Simulation summary

We ran DD-r2SCAN on the B-vacancy pair (B_{Ga}–V_{Ga}) in hexagonal GaN (net spin 1 μB at charge +2 and 0 μB at charge +1, in a metastable form at charge +1) (remark: the same atoms are lower as another defect; the spin is unsure; may be a broken-symmetry spin state; such barriers missed their lab check, and real ones can be far lower) and found that its Marcus barrier for electron capture in charge state +2 is 1.73 eV, its classical barrier for hole capture at charge state +1 (configuration-coordinate diagram) is 0.01 eV and its nonradiative hole capture barrier in the Marcus approximation, charge state +1 before capture is 0.01 eV.
When a Cr dopant on a Si site in alpha-quartz SiO2 (P3_221, trigonal) (net spin 3 μB at charge -1 and 4 μB at charge -2, in a metastable form at charge -2) is calculated with r²SCAN (remark: one charge would lose its carrier to a band; from an extrapolated curve; such barriers missed their lab check, and real ones can be far lower), the Marcus barrier for electron capture in charge state -1 is 0.37 eV.
When Ni on a lattice site in c-Si (net spin 1 μB at charge +1 and 0 μB at charge 0) is calculated with DD-r2SCAN (remark: the spin is unsure; a lower electronic state was found; such barriers missed their lab check, and real ones can be far lower), the Marcus barrier for electron capture in charge state +1 is 1.39 eV and the nonradiative hole capture barrier in the Marcus approximation, charge state 0 before capture is 0.00 eV.
When interstitial Rh in 4H-SiC (net spin 1 μB at charge 0 and 0 μB at charge -1) is calculated with r²SCAN (remark: the carrier changes its orbital on the way; such barriers missed their lab check, and real ones can be far lower), the nonradiative hole capture barrier in the Marcus approximation, charge state -1 before capture is 0.21 eV.
We ran HSE06 on Hg on Ga's site in beta-Ga2O3 (C2/m) (on the Ga site with 6 O neighbours at a mean 2.00 Å, net spin 1 μB at charge 0 and 0 μB at charge -1) (remark: the host also self-traps holes; such barriers missed their lab check, and real ones can be far lower) and found that its nonradiative hole capture barrier in the Marcus approximation, charge state -1 before capture is 0.11 eV.
We ran HISS on the H-O pair (H_{i}–O_{i}) in beta-Si3N4 (net spin 1 μB at charge 0 and 0 μB at charge -1, in a metastable form at charge 0) (remark: one charge is never the lowest (negative U); such barriers missed their lab check, and real ones can be far lower) and found that its Marcus barrier for electron capture in charge state 0 is 2.11 eV and its nonradiative hole capture barrier in the Marcus approximation, charge state -1 before capture is 0.00 eV.
We ran r²SCAN on a vacancy of Hf in monoclinic HfO2 (P21/c) (net spin 1 μB at charge -1 and 0 μB at charge -2, in a metastable form at charge -1) (remark: one charge is never the lowest (negative U); from an extrapolated curve; such barriers missed their lab check, and real ones can be far lower) and found that its Marcus barrier for electron capture in charge state -1 is 0.81 eV.
We ran HSE06 on Ir on a lattice site in diamond-cubic Ge (net spin 1 μB at charge 0 and 0 μB at charge -1) (remark: the spin is unsure; such barriers missed their lab check, and real ones can be far lower) and found that its Marcus barrier for electron capture in charge state 0 is 0.02 eV and its nonradiative hole capture barrier in the Marcus approximation, charge state -1 before capture is 0.14 eV.
We ran HSE06 on a Ge-vacancy complex (Ge_{C}–V_{C}) in cubic diamond (C) (net spin 1 μB at charge +1 and 2 μB at charge 0) (remark: such barriers missed their lab check, and real ones can be far lower) and found that its nonradiative hole capture barrier in the Marcus approximation, charge state 0 before capture is 0.37 eV.
We ran HSE06 on a Mo dopant on a Zr site in monoclinic ZrO2 (net spin 1 μB at charge +1 and 2 μB at charge 0) (remark: the host also self-traps holes; such barriers missed their lab check, and real ones can be far lower) and found that its nonradiative hole capture barrier in the Marcus approximation, charge state 0 before capture is 0.67 eV.
When interstitial H in α-Al2O3 (R-3c, rhombohedral) (net spin 0 μB at charge +1 and 1 μB at charge 0) is calculated with HSE06 (remark: one charge is never the lowest (negative U); other motions may carry the capture; one vibration describes it poorly; from an extrapolated curve; such barriers missed their lab check, and real ones can be far lower), the nonradiative hole capture barrier in the Marcus approximation, charge state 0 before capture is 0.19 eV.
When an O dopant on a P site in zinc-blende GaP (net spin 0 μB at charge +1 and 1 μB at charge 0) is calculated with r²SCAN (remark: other motions may carry the capture; this level is far from its measurements; such barriers missed their lab check, and real ones can be far lower), the Marcus barrier for electron capture in charge state +1 is 0.16 eV.
We ran DD-r2SCAN on a missing In atom in CuAu-I ordered InGaAs2 (net spin 1 μB at charge 0 and 2 μB at charge -1) (remark: other motions may carry the capture; from an extrapolated curve; such barriers missed their lab check, and real ones can be far lower) and found that its Marcus barrier for electron capture in charge state 0 is 0.07 eV.
We ran DD-r2SCAN on a Mn dopant on a Hf site in hafnium zirconium oxide HfZrO4 (Pc, monoclinic) (net spin 2 μB at charge +1 and 3 μB at charge 0) (remark: the spin is unsure; may be a broken-symmetry spin state; the host also self-traps holes; such barriers missed their lab check, and real ones can be far lower) and found that its nonradiative hole capture barrier in the Marcus approximation, charge state 0 before capture is 0.00 eV.
We ran HISS on Cu on In's site in bixbyite In2O3 (Ia-3) (on the In site with 6 O neighbours at a mean 2.18 Å, net spin 2 μB at charge 0 and 1 μB at charge -1, in a metastable form at charge -1) (remark: such barriers missed their lab check, and real ones can be far lower) and found that its Marcus barrier for electron capture in charge state 0 is 0.11 eV.
When a S dopant on a Si site in zinc-blende SiGe (an ordered alloy, net spin 1 μB at charge +1 and 0 μB at charge 0) is calculated with DD-r2SCAN (remark: such barriers missed their lab check, and real ones can be far lower), the Marcus barrier for electron capture in charge state +1 is 1.08 eV.